DFT results

At the r2SCAN+rVV10 level, one HF molecule on free-standing graphene with a six-atom hole (one ring) (remark: r2SCAN+rVV10 missed its lab check on the few such cases measured; one such state, which may not be the lowest) shows an energy relative to the free gas, dissociated and chemisorbed of -4.06 eV.